| compound | symmetry | system | theory | calculated bandgap [eV] |
|---|---|---|---|---|
| RaGaAs | P3m1 | (11-20) surface, 10.9 Å film | HISS | 0.47 |
| LuNiAl₂ | Cmcm | (001) surface plane, 16.9 Å slab | HSE06 | 0.00 |